formula & case & functional & remark & share of the carriers on layer 3 from the bottom with 1×10¹³ holes per cm² & share of the carriers on layer 4 from the bottom with 1×10¹³ holes per cm² & share of the carriers on layer 1 from the bottom with 0.3×10¹³ holes per cm² & share of the carriers on layer 2 from the bottom with 0.3×10¹³ holes per cm² & share of the carriers on layer 3 from the bottom with 0.3×10¹³ holes per cm² & share of the carriers on layer 4 from the bottom with 0.3×10¹³ holes per cm² \\
\hline
4-layer stack of InSe in AbbA BccB CaaC AbbA stacking & stacking written from the bottom layer up, anion sites capitalized, field-effect doping with two symmetric gates, 300 K electronic temperature, no relaxation upon doping & DFT (LDA) & not checked against measurements & 0.34 & 0.17 & 0.15 & 0.34 & 0.35 & 0.16 \\